{"formula": "third transition state in the aqueous cleavage of the Si-As bond of SiF3-AsH2 (a cluster model of arsenic-doped silicon) by HF", "case": "3 further explicit waters, etchant at 1 mol/L, associative path; at this point: Si-As breaks and H transfer", "xc": "ωB97M-V/SMD//B3LYP-D4", "Si-As WBO (bond to leaving group)": 0.66, "IAO net charge q(Si) of the central atom [e]": 1.82, "intrinsic atomic orbital (IAO) charge of the departing arsenic [e]": -0.08}